Computed values

Cd3SbBr3 (Pm-3m) (ε_biax = -3.6% in the (111) plane) was studied in N12, where its electronic DOS in a window of about ±0.2 eV centered on the Fermi energy equals 0.162 states/eV per atom, its strain energy per atom equals 13.80 meV/atom and its mean in-plane stress σ∥ (positive = tensile) equals -2.087 GPa.

MgHf2N (C2/m) was studied in DFT (PBEsol) (remark: doubtful: it relaxed to a cell whose proportions differ from the given one's by over 8%), where its electronic DOS in a window of about ±0.2 eV centered on the Fermi energy equals 0.637 states/eV per atom and its mean magnitude of the group velocity on the Fermi surface equals 3.448 10⁵ m/s.

Zr6Ge2N (P-31m) (+2% biaxial strain in the (11-20) plane, other dimensions held) was studied in HSE06 hybrid DFT, where its electronic DOS in a window of about ±0.2 eV centered on the Fermi energy equals 0.632 states/eV per atom, its strain energy per atom equals 12.36 meV/atom and its mean in-plane stress σ∥ (positive = tensile) equals 4.641 GPa.

Within HSE06 hybrid DFT, Zr4Pd5In (P4/mmm) is found to have an electronic DOS in a window of about ±0.2 eV centered on the Fermi energy of 0.663 states/eV per atom.

2H-TaTe2 (P63/mmc) was studied in r²SCAN-L, where its electronic DOS in a window of about ±0.2 eV centered on the Fermi energy equals 0.932 states/eV per atom.

LuC2 (C2/c) was studied in HSE12s, where its electronic DOS in a window of about ±0.2 eV centered on the Fermi energy equals 0.216 states/eV per atom.

Ru3CoAl4 (I4/mmm) was studied in revTPSS, where its electronic DOS in a window of about ±0.2 eV centered on the Fermi energy equals 0.642 states/eV per atom.

Within r²SCAN+rVV10, PtAlNi (P3m1) is found to have an electronic DOS in a window of about ±0.2 eV centered on the Fermi energy of 0.718 states/eV per atom.

Ti2TaC (P63/mmc) (at a pressure of 10 GPa) was studied in r2SCAN meta-GGA, where its electronic DOS in a window of about ±0.2 eV centered on the Fermi energy equals 0.806 states/eV per atom.

Within DFT (PBEsol), NbAg2 (P6/mmm) is found to have an electronic DOS in a window of about ±0.2 eV centered on the Fermi energy of 0.315 states/eV per atom and a mean magnitude of the group velocity on the Fermi surface of 5.054 10⁵ m/s.

Within DFT (PBEsol), Sr2Pt4Ga3Al (P-4m2) (-1% uniaxial deformation along [001]) is found to have an electronic DOS in a window of about ±0.2 eV centered on the Fermi energy of 0.519 states/eV per atom, a strain energy per atom of 0.581 meV/atom and a uniaxial stress (tension positive) of -0.665 GPa.

Pd3Sb (Pm-3m) (on the lattice of Ni3Sb) was studied in revTPSS, where its electronic DOS in a window of about ±0.2 eV centered on the Fermi energy equals 0.508 states/eV per atom and its mean magnitude of the group velocity on the Fermi surface equals 4.954 10⁵ m/s.

PdNiSn4 (P4/mmm) (+2.25% uniaxial deformation along [001]) was studied in DFT-LDA, where its electronic DOS in a window of about ±0.2 eV centered on the Fermi energy equals 0.429 states/eV per atom.

Within r2SCAN meta-GGA, Mo5Ag2 (C2/m) (on the lattice of Mo5Cu2) is found to have an electronic DOS in a window of about ±0.2 eV centered on the Fermi energy of 0.682 states/eV per atom.

Within HSE06 hybrid DFT, Y4BiSb3 (Cmmm) is found to have an electronic DOS in a window of about ±0.2 eV centered on the Fermi energy of 0.089 states/eV per atom.

CrFe2Te4 (Cm) (on the lattice of CrV2Te4) was studied in DFT (PBEsol), where its electronic DOS in a window of about ±0.2 eV centered on the Fermi energy equals 1.037 states/eV per atom, its spin polarization near the Fermi level equals -5.29 % and its largest local spin magnetic moment μ_spin equals 2.506 μ_B.

Within optB86b-vdW, NbTiMoS6 (P3m1) (+2% biaxial strain in the (0001) plane, other dimensions held) (remark: doubtful: the average over energy may be far from the value at the Fermi level itself, and can even change the other way) is found to have an electronic DOS in a window of about ±0.2 eV centered on the Fermi energy of 0.527 states/eV per atom.

Ti5VAlC3 (R3m) (-0.5% uniaxial deformation along [0001]) was studied in DFT (PBEsol), where its electronic DOS in a window of about ±0.2 eV centered on the Fermi energy equals 0.619 states/eV per atom and its largest local spin magnetic moment μ_spin equals 0.010 μ_B.

CaLaAuGa (F-43m) was studied in optB86b-vdW, where its electronic DOS in a window of about ±0.2 eV centered on the Fermi energy equals 0.652 states/eV per atom and its mean magnitude of the group velocity on the Fermi surface equals 4.686 10⁵ m/s.

La2Cu2PbSn (P-6m2) was studied in r²SCAN+D3(BJ), where its electronic DOS in a window of about ±0.2 eV centered on the Fermi energy equals 0.257 states/eV per atom.

Cr4Cu2CN (Pmm2) was studied in r2SCAN meta-GGA (remark: doubtful), where its electronic DOS in a window of about ±0.2 eV centered on the Fermi energy equals 0.706 states/eV per atom, its spin polarization near the Fermi level equals -14.96 % and its largest local spin magnetic moment μ_spin equals 2.405 μ_B.

NbMoRuIr5 (Pmm2) was studied in mBEEF, where its electronic DOS in a window of about ±0.2 eV centered on the Fermi energy equals 0.460 states/eV per atom.

Within TPSS, Ti2NbVSi4 (Pmmm) (-4.5% biaxial strain in the (010) plane, other dimensions held) is found to have an electronic DOS in a window of about ±0.2 eV centered on the Fermi energy of 0.460 states/eV per atom.

Within GAM, FeIr4In3 (P4/mmm) (+2.4% biaxial strain in the (001) plane) (remark: doubtful: it relaxed to a cell whose proportions differ from the given one's by over 8%) is found to have an electronic DOS in a window of about ±0.2 eV centered on the Fermi energy of 0.762 states/eV per atom, a spin polarization near the Fermi level of -38.68 %, a largest local spin magnetic moment μ_spin of 3.424 μ_B, a strain energy per atom of 3.018 meV/atom and a mean in-plane stress σ∥ (positive = tensile) of 1.565 GPa.